Simulation summary

Cd2HgMgS4 (space group I-42m), Li(Cd) defect, in the growth regime where the defect forms most readily
functional: r2SCAN+rVV10 with HSE06 band edges
remark: further charges may be stable
formation energy with the Fermi level at midgap: 0.44 eV

Zn4P6N12S (space group I-43m), F(S) defect, at the chemical potentials of the host's decomposition phases
functional: r2SCAN with HSE06 band edges
remark: further charges may be stable
formation energy with the Fermi level at midgap: 1.99 eV

Ag2SrBaTe2F2 (space group P4mm), I(Te) defect, under growth conditions most conducive to the defect, on the 1a site at (0, 0, 0.81)
functional: r2SCAN with HSE06 band edges
remark: further charges may be stable
formation energy with the Fermi level at midgap: 1.21 eV

Bi2Te3 (space group C2/m), V(Bi) defect, Wyckoff 4i, x = 0.02, y = 0, z = 0.29, growth conditions giving the defect its lowest formation energy
functional: r2SCAN+rVV10 with HSE06 band edges
formation energy with the Fermi level at midgap: 0.47 eV

ordered Ga0.25Al0.75N (space group Pm), V(N) defect, under growth conditions most conducive to the defect, on the 1a site at (0.88, 0, 0.34)
functional: r2SCAN with HSE06 band edges
remark: further charges may be stable
formation energy with the Fermi level at midgap: 2.97 eV

Y2K5Si4O13F (space group P21/m), Zr(Y) defect, crystallographic site 2e at (0.83, 0.25, 0.61), synthesis conditions most favoring the defect
functional: r2SCAN with HSE06 band edges
remark: further charges may be stable
formation energy with the Fermi level at midgap: -0.39 eV

Zn2SeS (space group P-4m2), Li on Zn's site, in the growth that favours it most
functional: r2SCAN with HSE06 band edges
remark: further charges may be stable
formation energy with the Fermi level at midgap: -0.05 eV

M'-TaLuO4, F(O) defect, at (0.25, 0.08, 0.59), Wyckoff 4g, synthesis conditions most conducive to this defect
functional: r2SCAN with HSE06 band edges
formation energy with the Fermi level at midgap: -0.69 eV